Computed values

r2SCAN predicts that SrTaSO7 [Cm] has a ΔH_f of -2.4 eV/atom.
r2SCAN gives Hf2TiO6 [P321] a ΔH_f of -3.6 eV/atom.
r2SCAN+U+rVV10 gives MnF3 (manganese(III) fluoride) [P212121] a ΔH_f of -2.7 eV/atom. When MnF3 (C2/c) is measured, the formation enthalpy is -1071 kJ/mol (298.15 K).
r2SCAN gives ScWCu2C [P4/nmm] a ΔH_f of -0.2 eV/atom.
r2SCAN predicts that Ba4IrO6(O2) [C2/m] has a ΔH_f of -2.2 eV/atom.
r2SCAN predicts that W4CrFePtCu [P21/m] has a ΔH_f of 0.0 eV/atom.
r2SCAN gives LuAl3O6 [Pnma] a ΔH_f of -3.4 eV/atom.
r2SCAN+rVV10 gives MgNiFeSnSe4 [Pc] a ΔH_f of -0.6 eV/atom.